Simulation summary

formula, functional, remark, "electron mean free path λ along a at 295 K, from the ρλ product and the phonon-limited resistivity [nm]", "EMFP at 295 K, ∥ c (ρλ product / phonon-limited resistivity) [nm]", "electron mean free path along [100], weighted by contribution to the current, at 295 K [nm]", current-weighted electron mean free path along the c axis at 295 K [nm]
MoB-type WB, PBEsol + Boltzmann transport, the same calculation in r2SCAN missed its lab check, 6.71, 7.45, 7.34, 7.86